PET-OMAD-S (machine-learned potential) run on AsNO [I2₁2₁2₁] finished: Hill-averaged shear modulus GH = 25.42 GPa, isotropic Young's modulus in the Voigt–Reuss–Hill (VRH) scheme = 62.69 GPa, Poisson's ratio (Hill) = 0.233, longitudinal sound velocity vl (polycrystalline) = 4.374 km/s, S-wave velocity of the polycrystalline material = 2.580 km/s, Debye temperature (elastic) = 343.5 K
PET-OMat-S (machine-learned potential) run on TaZrCrMo₃ [R3m] finished: Hill-averaged shear modulus GH = 57.04 GPa, isotropic Young's modulus in the Voigt–Reuss–Hill (VRH) scheme = 156.6 GPa, elastic stiffness constant C11 = 299.1 GPa, elastic stiffness constant C12 = 180.1 GPa, elastic stiffness constant C13 = 155.4 GPa, elastic stiffness constant C33 = 275.4 GPa
SevenNet-0 (machine-learned potential) run on Ba₂Ag₆SnPb [Amm2] finished: Hill-averaged shear modulus GH = 11.25 GPa, isotropic Young's modulus in the Voigt–Reuss–Hill (VRH) scheme = 30.89 GPa, highest Gamma-point phonon wavenumber of the calculated cell = 167.4 cm^-1, Poisson's ratio (Hill) = 0.373, longitudinal sound velocity vl (polycrystalline) = 2.709 km/s, S-wave velocity of the polycrystalline material = 1.218 km/s
HSE06+D3(BJ) run on Lu₂BrClI₄ [Pm] finished: Hill-averaged shear modulus GH = 9.22 GPa, isotropic Young's modulus in the Voigt–Reuss–Hill (VRH) scheme = 23.56 GPa, highest Gamma-point phonon wavenumber of the calculated cell = 223.7 cm^-1, E_mix (ref. LuBrI₂ and LuClI₂, both P21/m) = 3.982 meV atom⁻¹, Poisson's ratio (Hill) = 0.278
PET-OMat-S (machine-learned potential) run on La₂PSb [P4/mmm] finished: Hill-averaged shear modulus GH = 32.99 GPa, isotropic Young's modulus in the Voigt–Reuss–Hill (VRH) scheme = 83.95 GPa, elastic stiffness constant C11 = 102.7 GPa, elastic stiffness constant C12 = 57.84 GPa, elastic stiffness constant C13 = 22.91 GPa, elastic stiffness constant C33 = 140.6 GPa
PET-MAD-S 1.6+D3(BJ) (machine-learned potential) run on MgBi₂F₁₂ [P1̄] finished: Hill-averaged shear modulus GH = 19.44 GPa, isotropic Young's modulus in the Voigt–Reuss–Hill (VRH) scheme = 46.37 GPa, Poisson's ratio (Hill) = 0.192
DFT (PBEsol) run on Ba₂Ge [Fm3̄m] finished: Hill-averaged shear modulus GH = 10.22 GPa, isotropic Young's modulus in the Voigt–Reuss–Hill (VRH) scheme = 26.64 GPa, elastic stiffness constant C11 = 46.44 GPa, elastic stiffness constant C12 = 10.70 GPa, elastic stiffness constant C44 = 6.90 GPa, Poisson's ratio (Hill) = 0.304
PET-OMAD-S (machine-learned potential) run on Pt₄Al₇Sn [P4̄3m] finished: Hill-averaged shear modulus GH = 37.13 GPa, isotropic Young's modulus in the Voigt–Reuss–Hill (VRH) scheme = 101.3 GPa, highest Gamma-point phonon wavenumber of the calculated cell = 318.0 cm^-1, E_mix (ref. PtSn₂ and PtAl₂, both Fm3̄m) = 3.465 meV atom⁻¹, Poisson's ratio (Hill) = 0.364, longitudinal sound velocity vl (polycrystalline) = 4.519 km/s
SevenNet-l3i5 (machine-learned potential) run on Ca₂AuZn₆ [P3̄m1] finished: Hill-averaged shear modulus GH = 11.45 GPa, isotropic Young's modulus in the Voigt–Reuss–Hill (VRH) scheme = 32.24 GPa, elastic stiffness constant C11 = 69.31 GPa, elastic stiffness constant C12 = 45.56 GPa, elastic stiffness constant C13 = 54.89 GPa, elastic stiffness constant C33 = 77.47 GPa
r2SCAN meta-GGA run on TiNiGe [Pnma] finished: Hill-averaged shear modulus GH = 91.49 GPa, isotropic Young's modulus in the Voigt–Reuss–Hill (VRH) scheme = 232.9 GPa, Poisson's ratio (Hill) = 0.273, longitudinal sound velocity vl (polycrystalline) = 6.368 km/s, S-wave velocity of the polycrystalline material = 3.558 km/s, Debye temperature (elastic) = 492.6 K
DFT (PBEsol) run on YScBi₂O₈ [P2] finished: Hill-averaged shear modulus GH = 39.79 GPa, isotropic Young's modulus in the Voigt–Reuss–Hill (VRH) scheme = 101.9 GPa, highest Gamma-point phonon wavenumber of the calculated cell = 637.7 cm^-1, E_mix (ref. YBiO₄ and ScBiO₄, both P2/c) = 26.76 meV atom⁻¹, Poisson's ratio (Hill) = 0.280, longitudinal sound velocity vl (polycrystalline) = 4.250 km/s
DFT (PBEsol) run on Cd₄HgZnSe₆ [P3m1] finished: Hill-averaged shear modulus GH = 15.68 GPa, isotropic Young's modulus in the Voigt–Reuss–Hill (VRH) scheme = 42.82 GPa, elastic stiffness constant C11 = 73.30 GPa, elastic stiffness constant C12 = 43.89 GPa, elastic stiffness constant C13 = 38.15 GPa, elastic stiffness constant C33 = 90.26 GPa